Calculated properties

bare Cu(111) versus 4H-SiC(0001), with one H on each top Si atom, initial uptake of tetrakis(tert-butoxo)hafnium with no inhibitor, precursor at 10 Pa by transition-state theory on rev-vdW-DF2//r²SCAN+rVV10 (no better than guessing on published processes) (remark: this method missed its lab check on sticking probabilities; first steps on ideal surfaces, not a film's selectivity; the limits are for a further step that takes 1 s or no time; this approach missed its lab check on selectivity; uptake on H-terminated SiC is rough) -> lower bound on log10 of the Cu(111)-to-H:SiC uptake rate ratio (250 °C) 18.5, lower bound on log10 of the Cu(111)-to-H:SiC uptake rate ratio (350 °C) 14.0, upper limit of log₁₀ of R(Cu(111))/R(H-passivated SiC) at T = 250 °C 21.4, upper limit of log₁₀ of R(Cu(111))/R(H-passivated SiC) at T = 350 °C 18.3